Calculated properties

* otherwise H-passivated (110) surface of Ge, band of the twist of BH2 bonded to two Ge (mixed with the wag of H bonded to B and Ge; one mode per cell) at the reacting site after the step B2H6(g) → BH3* + BH3(g) (at two bonded surface atoms (bare Ge and bare Ge)), 1.4 nm² cell: DFT-PBEsol (remark: not checked against measurements; the product may have lower forms) surface-normal component of the infrared intensity per cell 0.9 km/mol